Calculated properties

- calcium zinc oxide CaZn7O12 (#204): GGA-PBEsol N(E) within ~0.4 eV of E_F 0.839 states/eV per atom